Computed values

We ran PBEsol on HSE06 geometries on Ru on Ga's site in wurtzite GaN (space group P63mc) (charge -1, spin 2, about Cs symmetry, nucleus: Ga with 4 N at 1.90 to 1.97 Å, 3.16 Å from the atom with the most spin, mean of 2 alike) (remark: the ground state is unsure; the isotropic part lacks core polarization) and found that its isotropic hyperfine parameter a(⁶⁹Ga) is 11.8 MHz and its anisotropic part (A∥ − a_iso)/2 of the ⁶⁹Ga hyperfine interaction is 0.78 MHz. We ran PBEsol on HSE06 geometries on a pair made of C substituting for O and S substituting for O in β-Ga2O3 (space group C2/m) (charge +1, spin 1/2, on the O site with 3 Ga at a mean 1.91 Å and the O site with 3 Ga at a mean 1.91 Å, about C1 symmetry, nucleus: Ga with 5 O at 1.92 to 2.09 Å and 1 S at 2.35 Å, 3.32 Å from the atom with the most spin) (remark: this charge is never the stable one; the isotropic part lacks core polarization) and found that its isotropic hyperfine parameter a(⁶⁹Ga) is 56.9 MHz and its anisotropic part (A∥ − a_iso)/2 of the ⁶⁹Ga hyperfine interaction is 3.58 MHz.